Calculated properties

zinc blende cadmium telluride in #216 by HSE06@PBE -> computed band-gap energy 1.46 eV; vs lab value: band gap = 1.5 eV (zinc blende)
Hf₂Pd in #139, biaxially strained by -0.5% in the (001) plane by GGA-PBEsol -> lattice strain perpendicular to the (001) planes 0.692 %
InGaN2 in P3m1, +1.2% biaxial strain in the (0001) plane by GGA-PBEsol -> lattice strain perpendicular to the (0001) planes -0.735 %
rock salt zirconium nitride in #225 by GGA-PBEsol -> length of lattice vector a 4.552 Å, mass density 7.409 g/cm³, mean distance to the closest neighbouring atom 2.276 Å, minimum distance from N to its nearest neighbors 2.276 Å, longest N bond length in the first coordination shell 2.276 Å; vs lab value: a = 4.577 Å (fcc), density = 7.32 g/cm³ (theoretical density)
zinc blende silicon carbide by GGA-PBEsol -> compression modulus 222 GPa; vs lab value: bulk modulus = 220 GPa (β)
rock-salt BaS in Fm-3m, +0.8% biaxial strain in the (001) plane by HSE -> computed direct gap Eg,dir 3.291 eV; vs lab value: unstrained BaS (NaCl structure, Fm-3m): smallest direct gap = 3.94 eV (2 K, at X)
AlB₂N₃ in #119, (001) in-plane biaxial strain of +1.6%, no out-of-plane cell relaxation by revPBE (remark: doubtful) -> hole effective mass (harmonic mean over directions) 0.787 m_e
zinc blende ZnTe, at p = 1 GPa by PBE+U -> computed band-gap energy 1.43 eV; vs lab value: ZnTe (sphalerite, F-43m) at ambient pressure: band gap = 2.25 eV (at Γ)
fluorite calcium fluoride, at p = 10 GPa by GLLB-SC -> hole effective mass (harmonic mean over directions) 2.255 m_e
MgAgBi in #216 by GGA-PBEsol -> atomic volume 24.3 A^3/atom
3R-copper gallium oxide, uniaxial [0001] strain of +2.4% by GGA-PBEsol -> energy relative to the unstrained structure 7.931 meV atom⁻¹, axial stress under uniaxial loading (tensile positive) 9.988 GPa
rutile germanium dioxide in #136, at p = 8 GPa by GGA-PBEsol -> compression modulus 273 GPa; vs lab value: GeO2 (rutile type, P42/mnm) at ambient pressure: bulk modulus = 250 GPa